{"compound": "Ca2SnSiTe6", "space_group": "I-42m", "method": "r²SCAN", "magnetization M [μB per atom]": 0.00}
{"compound": "Sm16AsS15", "space_group": "P4/mmm", "method": "r²SCAN", "formation energy from the elements [eV/atom]": -2.28}
{"compound": "W9C", "space_group": "P4/mnc", "method": "r²SCAN", "mass per unit volume [g/cm3]": 18.37, "decomposition energy (negative if stable) [meV/atom]": 268, "atomisation energy per atom [eV/atom]": 7.70, "D(EF) [per eV per atom]": 0.63}
{"compound": "AuInHfO5", "space_group": "P4212", "method": "r²SCAN", "magnetization M [μB per atom]": 0.00}
{"compound": "AlZrMoS5", "space_group": "C2/m", "method": "r2SCAN+rVV10", "formation energy from the elements [eV/atom]": -1.33}
{"compound": "TiTcO4", "space_group": "P-421m", "method": "r²SCAN", "maximum local moment m_max [μB]": 1.58, "magnetization [T]": 0.00, "energy change from FM to the most stable non-FM ordering [meV per magnetic atom]": -106}
{"compound": "CuC", "space_group": "Cmce", "method": "r2SCAN+rVV10", "volume per atom [Å3/atom]": 13.2}
{"compound": "WMo2C3", "space_group": "P-62m", "method": "r²SCAN", "magnetization M [μB per atom]": 0.00}
{"compound": "AgZnBSe3", "space_group": "P63/m", "method": "r2SCAN+rVV10", "calculated minimum vertical gap between the valence and conduction bands [eV]": 1.75}
{"compound": "KNbTe2", "space_group": "R-3m", "system": "(10-17)-oriented surface", "method": "r²SCAN", "E_surf [J/m²]": 0.18}
{"compound": "CrAu7Bi", "space_group": "R3m", "method": "r²SCAN", "volume per atom [Å3/atom]": 18.8}
{"compound": "Mg2BeO3", "space_group": "Cmc21", "method": "r²SCAN", "calculated band gap [eV]": 5.75}